Calculated properties

H2O(a) + O(a) → 2 OH(a) step at the molybdenum (111) surface by optB88-vdW//rev-vdW-DF2 (remark: not checked against measurements) -> energy of reaction with all species adsorbed separately -0.51 eV
amorphous InGaZnO4, O atom (bonded to 1 In and 3 Ga at 1.87 to 2.21 Å), defect-free, quenched sample 4 by HSE06 on r2SCAN geometries (remark: such values missed their lab check; a learned potential made the glass) -> nuclear quadrupole coupling constant C_Q of ¹⁷O 2.13 MHz